DFT results

crystal, space group, functional, remark, formation energy referenced to the R-3c phases of LiSr3IrO6 and NaSr3IrO6 [meV per atom]
NaLiSr6Ir2O12, R32, LDA, doubtful: it includes the strain energy of another functional's geometry, 1.755